DFT results

With HSE06 on r2SCAN geometries, we obtain for an O atom (bonded to 2 In and 2 Zn; 3.73 Å from the defect) at an O vacancy holding two H (charge +2; as one H on metal and a hydroxyl; the missing O was bonded to 2 In and 2 Zn; nearest metals In at 2.1 Å, Zn at 2.1 Å, Zn at 2.4 Å, In at 2.8 Å and Zn at 3.0 Å) in amorphous In-Zn oxide (In:Zn = 1:2) (remark: such values missed their lab check; a learned potential made the glass) a ¹⁷O quadrupolar coupling constant C_Q of 2.64 MHz. Calculations on an O atom (bonded to 2 In and 2 Zn; 3.03 Å from the defect) at an O vacancy holding one H (charge -1; as H on metal; the missing O was bonded to 3 In and 1 Zn; nearest metals Zn at 1.7 Å, In at 1.9 Å, In at 2.7 Å, Zn at 3.1 Å and In at 3.2 Å) in In-Ga-Zn oxide (amorphous, 5:1:6 metal atomic ratio) with r2SCAN meta-GGA (remark: such values missed their lab check; a learned potential made the glass; metals trap two of the electrons, and in HSE06 such forms are almost never as stable as charge +1) yield a ¹⁷O quadrupolar coupling constant C_Q of -2.85 MHz and an electric field gradient asymmetry parameter of 0.59. Calculations on an O atom (bonded to 2 In and 2 Zn; 3.47 Å from the defect) at interstitial H (charge -1; as a hydroxyl; nearest metals In at 2.2 Å, In at 2.5 Å, Zn at 2.5 Å, In at 2.9 Å and Zn at 3.2 Å) in non-crystalline In-Zn oxide of metal composition In:Zn = 2:1 with r2SCAN meta-GGA (remark: such values missed their lab check; a learned potential made the glass; it may ionize in a larger cell; metals trap two of the electrons, and in HSE06 such forms are almost never as stable as charge +1; the sign means little, as η is near 1) yield a ¹⁷O quadrupolar coupling constant C_Q of 2.86 MHz and an electric field gradient asymmetry parameter of 0.92. With LAK on r2SCAN geometries, we obtain for an O atom (bonded to 1 In, 1 Ga and 1 Zn; to 1 In, 2 Ga and 1 Zn without the defect; 1.82 Å from the defect) at interstitial H (charge +1; as a hydroxyl; nearest metals Ga at 2.3 Å, Ga at 2.6 Å, In at 2.8 Å, Zn at 2.9 Å and In at 3.0 Å) in amorphous InGaZnO$_{4}$ quenched at 3 K/ps (remark: such values missed their lab check; a learned potential made the glass; includes a lasting rearrangement of the glass) a ¹⁷O quadrupolar coupling constant C_Q of -2.96 MHz. With r2SCAN meta-GGA, we obtain for an O atom (bonded to 1 In and 2 Ga; 2.84 Å from the defect) at an O vacancy holding one H (charge -1; as H on metal; the missing O was bonded to 1 In and 2 Ga; nearest metals Ga at 2.0 Å, Ga at 2.2 Å, In at 2.3 Å, In at 2.8 Å and In at 3.5 Å) in non-crystalline In-Ga oxide of metal composition In:Ga = 1:1 (remark: such values missed their lab check; a learned potential made the glass; metals trap two of the electrons, and in HSE06 such forms are almost never as stable as charge +1; includes a lasting rearrangement of the glass) a ¹⁷O quadrupolar coupling constant C_Q of 4.93 MHz and an electric field gradient asymmetry parameter of 0.35. With r2SCAN meta-GGA, we obtain for an O atom (bonded to 1 Ga and 3 Zn at 1.88 to 2.06 Å) in non-crystalline Ga-Zn oxide of metal composition Ga:Zn = 1:2 (quenched, defect-free, sample ID 6) (remark: such values missed their lab check; a learned potential made the glass) a ¹⁷O quadrupolar coupling constant C_Q of -2.03 MHz and an electric field gradient asymmetry parameter of 0.61. Calculations on an O atom (bonded to 1 In, 1 Ga and 1 Zn; 1.80 Å from the defect) at interstitial H (charge +1; as a hydroxyl; nearest metals Zn at 2.3 Å, In at 2.6 Å, Ga at 2.8 Å, Zn at 2.9 Å and Ga at 2.9 Å) in amorphous In-Ga-Zn oxide (In:Ga:Zn = 1:3:2) with r2SCAN meta-GGA (remark: such values missed their lab check; a learned potential made the glass; includes a lasting rearrangement of the glass) yield a ¹⁷O quadrupolar coupling constant C_Q of 3.78 MHz and an electric field gradient asymmetry parameter of 0.86. With HSE06 on r2SCAN geometries, we obtain for an O atom (bonded to 3 Ga; 3.16 Å from the defect) at interstitial H (charge +1; as a hydroxyl; nearest metals Ga at 2.4 Å, Zn at 2.6 Å, Zn at 2.6 Å, Ga at 2.6 Å and Zn at 2.7 Å) in non-crystalline Ga-Zn oxide of metal composition Ga:Zn = 1:1 (remark: such values missed their lab check; a learned potential made the glass) a ¹⁷O quadrupolar coupling constant C_Q of 6.32 MHz. With LAK on r2SCAN geometries, we obtain for an O atom (bonded to 3 In; 3.57 Å from the defect) at an O vacancy (charge 0; the missing O was bonded to 2 In and 1 Ga; nearest metals Ga at 1.5 Å, In at 1.7 Å, In at 2.5 Å, Ga at 2.8 Å and Zn at 3.1 Å) in In-Ga-Zn oxide (amorphous, 2:3:1 metal atomic ratio) (remark: such values missed their lab check; a learned potential made the glass) a ¹⁷O quadrupolar coupling constant C_Q of 5.57 MHz. With HSE06 on r2SCAN geometries, we obtain for an O atom (bonded to 3 In and 1 Zn; 2.87 Å from the defect) at an O vacancy (charge +2; the missing O was bonded to 2 In and 1 Ga; nearest metals Ga at 2.1 Å, In at 2.4 Å, In at 2.4 Å, Zn at 2.9 Å and In at 3.5 Å) in amorphous In-Ga-Zn oxide (In:Ga:Zn = 10:1:1) (remark: such values missed their lab check; a learned potential made the glass) a ¹⁷O quadrupolar coupling constant C_Q of 1.21 MHz. With r2SCAN meta-GGA, we obtain for an O atom (bonded to 1 In and 3 Zn at 1.92 to 2.43 Å) in non-crystalline In-Zn oxide of metal composition In:Zn = 1:3 (quenched, defect-free, sample ID 6) (remark: such values missed their lab check; a learned potential made the glass) a ¹⁷O quadrupolar coupling constant C_Q of 3.32 MHz and an electric field gradient asymmetry parameter of 0.71. With LAK on r2SCAN geometries, we obtain for an O atom (bonded to 3 In and 1 Zn; 3.34 Å from the defect) at an O vacancy (charge +2; the missing O was bonded to 2 In and 1 Zn; nearest metals Zn at 2.2 Å, In at 2.3 Å, In at 2.4 Å, Zn at 2.7 Å and In at 3.0 Å) in In-Ga-Zn oxide (amorphous, 3:1:2 metal atomic ratio) (remark: such values missed their lab check; a learned potential made the glass; includes a lasting rearrangement of the glass) a ¹⁷O quadrupolar coupling constant C_Q of -2.30 MHz. With r2SCAN meta-GGA, we obtain for an O atom (bonded to 2 Ga and 2 Zn at 1.85 to 2.27 Å) in non-crystalline Ga-Zn oxide of metal composition Ga:Zn = 2:1 (quenched, defect-free, sample ID 5) (remark: such values missed their lab check; a learned potential made the glass) a ¹⁷O quadrupolar coupling constant C_Q of -3.30 MHz and an electric field gradient asymmetry parameter of 0.56. With LAK on r2SCAN geometries, we obtain for an O atom (bonded to 2 In and 1 Ga; 3.76 Å from the defect) at interstitial H (charge -1; as H on metal; nearest metals In at 1.8 Å, In at 3.0 Å, Ga at 3.1 Å, Ga at 3.2 Å and Ga at 3.2 Å) in In-Ga-Zn oxide (amorphous, 1:4:1 metal atomic ratio) (remark: such values missed their lab check; a learned potential made the glass; usually not the lowest form at this charge; includes a lasting rearrangement of the glass) a ¹⁷O quadrupolar coupling constant C_Q of 4.08 MHz. With LAK on r2SCAN geometries, we obtain for an O atom (bonded to 2 In and 1 Ga; 3.13 Å from the defect) at interstitial H (charge -1; as H on metal; nearest metals In at 1.7 Å, In at 2.1 Å, In at 2.9 Å, Ga at 3.0 Å and In at 3.6 Å) in non-crystalline In-Ga oxide of metal composition In:Ga = 3:1 (remark: such values missed their lab check; a learned potential made the glass; usually not the lowest form at this charge; includes a lasting rearrangement of the glass) a ¹⁷O quadrupolar coupling constant C_Q of 3.28 MHz. With r2SCAN meta-GGA, we obtain for an O atom (neighbours Zn at 1.93 Å (which has 4 O), Zn at 2.04 Å (4 O), In at 2.21 Å (5 O), In at 2.47 Å (6 O); 2.46 Å from the defect) at an O vacancy (charge 0; the missing O was bonded to 2 In and 2 Zn; nearest metals Zn at 1.7 Å, In at 1.8 Å, In at 2.1 Å, Zn at 2.3 Å and Zn at 3.0 Å) in non-crystalline In-Zn oxide of metal composition In:Zn = 1:1 (remark: such values missed their lab check; a learned potential made the glass) a ¹⁷O quadrupolar coupling constant C_Q of -2.17 MHz and an electric field gradient asymmetry parameter of 0.30. Calculations on an O atom (bonded to 1 Ga and 3 Zn; 3.63 Å from the defect) at interstitial H (charge +1; as a hydroxyl; nearest metals Zn at 2.4 Å, Zn at 2.5 Å, Zn at 2.5 Å, Zn at 2.6 Å and Zn at 2.6 Å) in non-crystalline Ga-Zn oxide of metal composition Ga:Zn = 1:5 with LAK on r2SCAN geometries (remark: such values missed their lab check; a learned potential made the glass) yield a ¹⁷O quadrupolar coupling constant C_Q of -2.52 MHz. With r2SCAN meta-GGA, we obtain for an O atom (bonded to 1 Ga and 3 Zn at 1.85 to 2.16 Å) in In-Ga-Zn oxide (amorphous, 1:3:6 metal atomic ratio) (quenched, defect-free, sample ID 5) (remark: such values missed their lab check; a learned potential made the glass) a ¹⁷O quadrupolar coupling constant C_Q of 3.11 MHz and an electric field gradient asymmetry parameter of 0.59. Calculations on an O atom (neighbours Zn at 1.89 Å (which has 4 O), Zn at 2.01 Å (4 O), Zn at 2.02 Å (4 O), In at 2.31 Å (5 O); 3.3 Å from the defect) at an O vacancy (charge +2; the missing O was bonded to 2 In and 2 Zn; nearest metals In at 2.1 Å, Zn at 2.4 Å, In at 2.5 Å, Zn at 2.7 Å and Zn at 2.9 Å) in In-Ga-Zn oxide (amorphous, 5:1:3 metal atomic ratio) with HSE06 on r2SCAN geometries (remark: such values missed their lab check; a learned potential made the glass; includes a lasting rearrangement of the glass) yield a ¹⁷O quadrupolar coupling constant C_Q of 4.45 MHz and an electric field gradient asymmetry parameter of 0.63. With r2SCAN meta-GGA, we obtain for an O atom (bonded to 1 In, 1 Ga and 1 Zn; 2.96 Å from the defect) at an O vacancy (charge +2; the missing O was bonded to 3 In; nearest metals In at 2.0 Å, In at 2.3 Å, In at 2.4 Å, Ga at 3.1 Å and Ga at 3.4 Å) in In-Ga-Zn oxide (amorphous, 3:2:1 metal atomic ratio) (remark: such values missed their lab check; a learned potential made the glass) a ¹⁷O quadrupolar coupling constant C_Q of 5.24 MHz and an electric field gradient asymmetry parameter of 0.25. Calculations on an O atom (bonded to 1 In and 2 Ga; 2.72 Å from the defect) at an O vacancy (charge 0; the missing O was bonded to 1 In and 2 Ga; nearest metals Ga at 1.6 Å, Ga at 2.1 Å, In at 2.2 Å, Ga at 3.0 Å and Ga at 3.3 Å) in non-crystalline In-Ga oxide of metal composition In:Ga = 1:5 with r2SCAN meta-GGA (remark: such values missed their lab check; a learned potential made the glass) yield a ¹⁷O quadrupolar coupling constant C_Q of -4.52 MHz and an electric field gradient asymmetry parameter of 0.77. Calculations on an O atom (bonded to 1 In, 1 Ga and 1 Zn at 1.81 to 2.00 Å) in In-Ga-Zn oxide (amorphous, 1:2:1 metal atomic ratio) (quenched, defect-free, sample ID 5) with HSE06 on r2SCAN geometries (remark: such values missed their lab check; a learned potential made the glass) yield a ¹⁷O quadrupolar coupling constant C_Q of 5.57 MHz. With r2SCAN meta-GGA, we obtain for an O atom (bonded to 1 Ga and 2 Zn; 3.96 Å from the defect) at an O vacancy holding one H (charge -1; as H on metal; the missing O was bonded to 3 Ga; nearest metals Ga at 1.6 Å, Ga at 1.7 Å, Ga at 2.1 Å, Ga at 3.2 Å and Ga at 3.6 Å) in non-crystalline Ga-Zn oxide of metal composition Ga:Zn = 5:1 (remark: such values missed their lab check; a learned potential made the glass; metals trap two of the electrons) a ¹⁷O quadrupolar coupling constant C_Q of 4.98 MHz and an electric field gradient asymmetry parameter of 0.63. Calculations on an O atom (bonded to 4 In; 3.24 Å from the defect) at an O vacancy (charge 0; the missing O was bonded to 4 In; nearest metals In at 1.9 Å, In at 2.1 Å, In at 2.3 Å, In at 2.8 Å and In at 3.9 Å) in In$_{2}$O$_{3}$ in the amorphous phase with r2SCAN meta-GGA (remark: such values missed their lab check; a learned potential made the glass; the structure isn't a minimum in HSE06; it may ionize in a larger cell) yield a ¹⁷O quadrupolar coupling constant C_Q of 3.14 MHz and an electric field gradient asymmetry parameter of 0.47. With r2SCAN meta-GGA, we obtain for an O atom (of a hydroxyl; neighbours Zn at 1.99 Å (which has 4 O), Zn at 2.04 Å (4 O), Zn at 2.16 Å (5 O); H at 1.024 Å; 1.02 Å from the defect) at interstitial H (charge +1; as a hydroxyl; nearest metals Zn at 2.2 Å, Zn at 2.4 Å, Zn at 2.5 Å, Zn at 2.6 Å and Zn at 3.0 Å) in non-crystalline In-Zn oxide of metal composition In:Zn = 1:5 (remark: such values missed their lab check; a learned potential made the glass; includes a lasting rearrangement of the glass; the sign means little, as η is near 1) a ¹⁷O quadrupolar coupling constant C_Q of 2.77 MHz and an electric field gradient asymmetry parameter of 0.91. With r2SCAN meta-GGA, we obtain for an O atom (bonded to 1 In, 1 Ga and 1 Zn; 3.01 Å from the defect) at an O vacancy with one H 3.1 Å away (charge -1; as H on metal; the missing O was bonded to 1 Ga and 2 Zn; the metals nearest to the vacant site are Zn at 1.6 Å, Ga at 1.6 Å, Zn at 2.2 Å, Zn at 2.6 Å and In at 3.3 Å) in In-Ga-Zn oxide (amorphous, 2:1:1 metal atomic ratio) (remark: such values missed their lab check; a learned potential made the glass; the structure isn't a minimum in HSE06; it may ionize in a larger cell; metals trap two of the electrons, and in HSE06 such forms are almost never as stable as charge +1) a ¹⁷O quadrupolar coupling constant C_Q of 4.12 MHz and an electric field gradient asymmetry parameter of 0.86. Calculations on an O atom (bonded to 2 Ga and 1 Zn; 2.76 Å from the defect) at an O vacancy holding one H (charge +1; as H on metal; the missing O was bonded to 2 Ga and 1 Zn; nearest metals Ga at 1.7 Å, Zn at 2.1 Å, Ga at 2.4 Å, Zn at 3.5 Å and Zn at 3.6 Å) in In-Ga-Zn oxide (amorphous, 1:1:2 metal atomic ratio) with LAK on r2SCAN geometries (remark: such values missed their lab check; a learned potential made the glass) yield a ¹⁷O quadrupolar coupling constant C_Q of 4.84 MHz. With LAK on r2SCAN geometries, we obtain for an O atom (of a hydroxyl; neighbours In at 2.16 Å (which has 6 O), In at 2.20 Å (6 O), In at 2.36 Å (6 O); H at 0.975 Å; 0.98 Å from the defect) at interstitial H (charge +1; as a hydroxyl; nearest metals In at 2.5 Å, Zn at 2.6 Å, In at 2.6 Å, Zn at 2.7 Å and Zn at 2.8 Å) in amorphous In-Ga-Zn oxide (In:Ga:Zn = 2:1:3) (remark: such values missed their lab check; a learned potential made the glass) a ¹⁷O quadrupolar coupling constant C_Q of -6.35 MHz and an electric field gradient asymmetry parameter of 0.56. With HSE06 on r2SCAN geometries, we obtain for an O atom (bonded to 3 Ga at 1.87 to 1.93 Å) in amorphous In-Ga oxide (In:Ga = 1:2) (defect-free, quenched sample 4) (remark: such values missed their lab check; a learned potential made the glass) a ¹⁷O quadrupolar coupling constant C_Q of 5.19 MHz. Calculations on an O atom (neighbours Ga at 1.84 Å (which has 4 O), Ga at 1.86 Å (5 O), In at 2.05 Å (6 O); 3.53 Å from the defect) at an O vacancy with one H 4.3 Å away (charge -1; as H on metal; the missing O was bonded to 2 In and 1 Ga; the metals nearest to the vacant site are In at 1.8 Å, In at 2.0 Å, In at 2.2 Å, In at 2.3 Å and In at 3.8 Å) in non-crystalline In-Ga oxide of metal composition In:Ga = 2:1 with HSE06 on r2SCAN geometries (remark: such values missed their lab check; a learned potential made the glass; it may ionize in a larger cell; metals trap two of the electrons, and in HSE06 such forms are almost never as stable as charge +1) yield a ¹⁷O quadrupolar coupling constant C_Q of 4.98 MHz and an electric field gradient asymmetry parameter of 0.41. Calculations on an O atom (bonded to 3 In and 1 Zn; 3.78 Å from the defect) at an O vacancy with one H 2.2 Å away (charge -1; as H on metal; the missing O was bonded to 1 In and 3 Zn; the metals nearest to the vacant site are Zn at 1.5 Å, In at 1.9 Å, Zn at 2.4 Å, Zn at 2.5 Å and Zn at 3.7 Å) in In-Ga-Zn oxide (amorphous, 2:1:2 metal atomic ratio) with r2SCAN meta-GGA (remark: such values missed their lab check; a learned potential made the glass; metals trap two of the electrons, and in HSE06 such forms are almost never as stable as charge +1) yield a ¹⁷O quadrupolar coupling constant C_Q of -2.99 MHz and an electric field gradient asymmetry parameter of 0.34. Calculations on an O atom (bonded to 4 Ga; 3.90 Å from the defect) at an O vacancy (charge +2; the missing O was bonded to 4 Ga; nearest metals Ga at 2.1 Å, Ga at 2.2 Å, Ga at 2.3 Å, Ga at 2.5 Å and Ga at 3.4 Å) in amorphous Ga2O3 with r2SCAN meta-GGA (remark: such values missed their lab check; a learned potential made the glass) yield a ¹⁷O quadrupolar coupling constant C_Q of 3.55 MHz and an electric field gradient asymmetry parameter of 0.72.